First-principles data

crystal; space group; theory; result
NbV₅Sn₂; P4̄m2; r²SCAN; "Nb 4d electron count per atom (filled states) 4.5; centre of gravity of the occupied Nb 4d states with respect to the Fermi energy -1.99 eV; V 3d electron count per atom (filled states) 3.9; centre of gravity of the occupied V 3d states with respect to the Fermi energy -1.43 eV; Sn 5s electron count per atom (filled states) 1.3; centre of gravity of the occupied Sn 5s states with respect to the Fermi energy -8.50 eV"
Au3Al; Pmmn; r²SCAN; "Au 5d electron count per atom (filled states) 9.7; centre of gravity of the occupied Au 5d states with respect to the Fermi energy -5.00 eV; Al 3p electron count per atom (filled states) 2.5; centre of gravity of the occupied Al 3p states with respect to the Fermi energy -4.46 eV"
ordered Cs₁.₅RbNa₀.₅As; P3m1; r2SCAN+rVV10; "As 4p electron count per atom (filled states) 4.7; arsenic 4p band centre (filled states only, valence band top at zero) -0.43 eV"
Fe₅RhAl₆; Cmmm; r²SCAN; "Fe 3d electron count per atom (filled states) 6.9; centre of gravity of the occupied Fe 3d states with respect to the Fermi energy -2.32 eV; Rh 4d electron count per atom (filled states) 8.5; centre of gravity of the occupied Rh 4d states with respect to the Fermi energy -3.38 eV; Al 3p electron count per atom (filled states) 2.3; centre of gravity of the occupied Al 3p states with respect to the Fermi energy -4.19 eV"
BaZr(PO4)2; P-3; r²SCAN; "Ba 5p electron count per atom (filled states) 6.0; barium 5p band centre (filled states only, valence band top at zero) -10.23 eV; Zr 4d electron count per atom (filled states) 1.7; zirconium 4d band centre (filled states only, valence band top at zero) -4.09 eV; P 3p electron count per atom (filled states) 1.0; phosphorus 3p band centre (filled states only, valence band top at zero) -4.79 eV"
CsPaTeO6; Imma; r²SCAN; "Te 5s electron count per atom (filled states) 0.7; tellurium 5s band centre (filled states only, valence band top at zero) -9.62 eV; Te 5p electron count per atom (filled states) 1.2; tellurium 5p band centre (filled states only, valence band top at zero) -5.42 eV; O 2p electron count per atom (filled states) 4.8; oxygen 2p band centre (filled states only, valence band top at zero) -2.20 eV"
C₁₁H₁₄N₂O; C2/c; r2SCAN+rVV10; "C 2p electron count per atom (filled states) 2.8; carbon 2p band centre (filled states only, valence band top at zero) -4.56 eV; H 1s electron count per atom (filled states) 0.7; hydrogen 1s band centre (filled states only, valence band top at zero) -4.76 eV; O 2p electron count per atom (filled states) 4.6; oxygen 2p band centre (filled states only, valence band top at zero) -3.47 eV"
AgSbSe₂; C2/c; r2SCAN+rVV10; "Ag 4d electron count per atom (filled states) 9.8; silver 4d band centre (filled states only, valence band top at zero) -3.63 eV; Sb 5s electron count per atom (filled states) 1.9; antimony 5s band centre (filled states only, valence band top at zero) -8.67 eV; Sb 5p electron count per atom (filled states) 2.5; Se 4p electron count per atom (filled states) 4.6"
Ba₂AlNpS₆; Fm3̄m; r²SCAN; "Ba 5p electron count per atom (filled states) 6.0; centre of gravity of the occupied Ba 5p states with respect to the Fermi energy -13.02 eV; Al 3p electron count per atom (filled states) 1.8; Np 6d electron count per atom (filled states) 2.8; Np 5f electron count per atom (filled states) 4.0; centre of gravity of the occupied Np 5f states with respect to the Fermi energy -1.59 eV"
ZrZn3; Pmmn; r²SCAN; "Zr 4d electron count per atom (filled states) 3.7; centre of gravity of the occupied Zr 4d states with respect to the Fermi energy -1.59 eV; Zn 3d electron count per atom (filled states) 9.9; centre of gravity of the occupied Zn 3d states with respect to the Fermi energy -7.36 eV"
KNi₃(PO₄)(P₂O₇); P2₁/c; r2SCAN+U; "K 3p electron count per atom (filled states) 6.0; potassium 3p band centre (filled states only, valence band top at zero) -11.05 eV; Ni 3d electron count per atom (filled states) 8.2; nickel 3d band centre (filled states only, valence band top at zero) -2.45 eV; P 3p electron count per atom (filled states) 1.1; phosphorus 3p band centre (filled states only, valence band top at zero) -5.54 eV"
Sr3Ga2N4; Pnna; r²SCAN; "Ga 4s electron count per atom (filled states) 0.8; gallium 4s band centre (filled states only, valence band top at zero) -6.89 eV; Ga 4p electron count per atom (filled states) 1.2; gallium 4p band centre (filled states only, valence band top at zero) -3.74 eV; N 2p electron count per atom (filled states) 4.5; nitrogen 2p band centre (filled states only, valence band top at zero) -1.52 eV"
NaBa₂CeF₈; I4̄m2; r2SCAN+U; "Ba 5p electron count per atom (filled states) 5.9; barium 5p band centre (filled states only, valence band top at zero) -12.38 eV; Ce 5d electron count per atom (filled states) 0.9; cerium 5d band centre (filled states only, valence band top at zero) -5.90 eV; Ce 4f electron count per atom (filled states) 1.2; cerium 4f band centre (filled states only, valence band top at zero) -0.37 eV"
NiVTe2; Pmna; r2SCAN+rVV10; "Te 5p electron count per atom (filled states) 4.3; centre of gravity of the occupied Te 5p states with respect to the Fermi energy -3.56 eV"
Zr5Te; C2/m; r²SCAN; "Zr 4d electron count per atom (filled states) 3.2; centre of gravity of the occupied Zr 4d states with respect to the Fermi energy -1.27 eV; Te 5s electron count per atom (filled states) 1.6; centre of gravity of the occupied Te 5s states with respect to the Fermi energy -12.91 eV; Te 5p electron count per atom (filled states) 4.3; centre of gravity of the occupied Te 5p states with respect to the Fermi energy -4.84 eV"
EuNi₅In; R3̄m; r²SCAN; "Eu 5d electron count per atom (filled states) 2.3; centre of gravity of the occupied Eu 5d states with respect to the Fermi energy -3.07 eV; Eu 4f electron count per atom (filled states) 6.7; centre of gravity of the occupied Eu 4f states with respect to the Fermi energy -0.39 eV; Ni 3d electron count per atom (filled states) 8.8; centre of gravity of the occupied Ni 3d states with respect to the Fermi energy -1.87 eV"
PbCl₃F₄; P1̄; r2SCAN+rVV10; "F 2p electron count per atom (filled states) 5.5; centre of gravity of the occupied F 2p states with respect to the Fermi energy -4.26 eV"
CsNpSe₂; P6₃/mmc; r2SCAN+rVV10; "Cs 5p electron count per atom (filled states) 6.0; cesium 5p band centre (filled states only, valence band top at zero) -9.61 eV; Np 6d electron count per atom (filled states) 1.9; Np 5f electron count per atom (filled states) 4.2; neptunium 5f band centre (filled states only, valence band top at zero) -0.72 eV; Se 4p electron count per atom (filled states) 4.8"
AgInHfTe₃; Cmcm; r2SCAN+rVV10; "Ag 4d electron count per atom (filled states) 9.8; silver 4d band centre (filled states only, valence band top at zero) -5.07 eV; In 5s electron count per atom (filled states) 1.9; indium 5s band centre (filled states only, valence band top at zero) -3.96 eV; In 5p electron count per atom (filled states) 1.2; Hf 5d electron count per atom (filled states) 2.8"
Sr₃Ir₂Ge₂; Pbcm; r²SCAN; "Ir 5d electron count per atom (filled states) 8.4; centre of gravity of the occupied Ir 5d states with respect to the Fermi energy -2.27 eV; Ge 4s electron count per atom (filled states) 1.6; centre of gravity of the occupied Ge 4s states with respect to the Fermi energy -8.71 eV; Ge 4p electron count per atom (filled states) 3.4; centre of gravity of the occupied Ge 4p states with respect to the Fermi energy -2.61 eV"
TiPd₆Ag; P4/mmm; r²SCAN; "Ti 3d electron count per atom (filled states) 2.6; centre of gravity of the occupied Ti 3d states with respect to the Fermi energy -2.49 eV; Pd 4d electron count per atom (filled states) 9.3; centre of gravity of the occupied Pd 4d states with respect to the Fermi energy -2.68 eV; Ag 4d electron count per atom (filled states) 9.8; centre of gravity of the occupied Ag 4d states with respect to the Fermi energy -4.36 eV"
Y3Ir3Ga; Cmcm; r²SCAN; "Ga 4p electron count per atom (filled states) 2.2; centre of gravity of the occupied Ga 4p states with respect to the Fermi energy -3.52 eV"
Ti₂NiCu₃; Fddd; r²SCAN; "Ti 3d electron count per atom (filled states) 3.0; centre of gravity of the occupied Ti 3d states with respect to the Fermi energy -2.05 eV; Ni 3d electron count per atom (filled states) 8.8; centre of gravity of the occupied Ni 3d states with respect to the Fermi energy -2.23 eV; Cu 3d electron count per atom (filled states) 9.7; centre of gravity of the occupied Cu 3d states with respect to the Fermi energy -3.58 eV"
TiNiSn; Pnma; r²SCAN; "Sn 5p electron count per atom (filled states) 3.3; centre of gravity of the occupied Sn 5p states with respect to the Fermi energy -3.27 eV"